Calculated properties

When Ir4Si5 (P-4c2, no. 116) is calculated with r2SCAN+rVV10, the density is 11.36 g/cm^3, the energy relative to competing phases is 37 meV per atom and the cohesive energy is 6.72 eV atom⁻¹.
When Sc6Rh2Al (Immm) is calculated with r2SCAN, the density is 4.48 g/cm^3, the energy relative to competing phases is 18 meV per atom, the cohesive energy is 4.90 eV atom⁻¹ and the D(EF) is 0.95 per eV per atom.
We ran r2SCAN on Mg6Ni16Ge7 (Fm-3m, no. 225) and found that its density is 7.09 g/cm^3, its energy relative to competing phases is -35 meV per atom, its cohesive energy is 4.20 eV atom⁻¹ and its D(EF) is 0.65 per eV per atom.
We ran r2SCAN+rVV10 on MgGa2SiN4 (Pmn21, no. 31) and found that its density is 4.71 g/cm^3, its energy relative to competing phases is 6 meV per atom and its cohesive energy is 5.03 eV atom⁻¹.
We ran r2SCAN+rVV10 on NiB (Cmcm) and found that its density is 7.35 g/cm^3, its energy relative to competing phases is 1 meV per atom, its cohesive energy is 5.86 eV atom⁻¹ and its D(EF) is 0.26 per eV per atom. In the lab, NiB (Cmcm) shows a density of 7.13 g/cm³ (CrB type).
When Cr23C6-type Fe23B6 (Fm-3m) is calculated with r2SCAN, the density is 7.44 g/cm^3, the energy relative to competing phases is 33 meV per atom, the cohesive energy is 5.10 eV atom⁻¹ and the D(EF) is 0.51 per eV per atom. In experiments on it, the density is 7.38 g/cm³ (cubic).
When Sc9Al3O2 (P-3m1, no. 164) is calculated with PBEsol, the density is 3.45 g/cm^3, the energy relative to competing phases is 20 meV per atom and the D(EF) is 1.06 per eV per atom.
When BaPtBi (P-6m2, no. 187) is calculated with r2SCAN+rVV10, the density is 9.75 g/cm^3, the energy relative to competing phases is 10 meV per atom, the cohesive energy is 4.50 eV atom⁻¹ and the D(EF) is 0.65 per eV per atom.
When stage-1 rubidium graphite is calculated with r2SCAN, the density is 2.51 g/cm^3, the energy relative to competing phases is -22 meV per atom, the cohesive energy is 6.91 eV atom⁻¹ and the D(EF) is 0.19 per eV per atom.
We ran r2SCAN+rVV10 on Tl2Ca3Br8 (C2/m, no. 12) and found that its density is 4.13 g/cm^3, its energy relative to competing phases is 39 meV per atom and its cohesive energy is 3.64 eV atom⁻¹.
When silver(II) hexafluoroantimonate (P-1, no. 2) is calculated with r2SCAN+rVV10, the density is 4.69 g/cm^3, the energy relative to competing phases is -17 meV per atom and the cohesive energy is 3.56 eV atom⁻¹.
When Er3Mn2Co7 (R-3m, no. 166) is calculated with r2SCAN, the density is 9.60 g/cm^3, the energy relative to competing phases is 9 meV per atom and the D(EF) is 0.61 per eV per atom.